[PBEsol] AsTe in Fm-3m: mean density of states in a window of roughly ±0.2 eV centred on EF = 0.501 states/eV per atom, mean carrier speed at the Fermi energy = 15.70 10⁵ m/s
[r2SCAN] Ag5Cu2Au in Pmm2: V/N = 15.9 Å³ per atom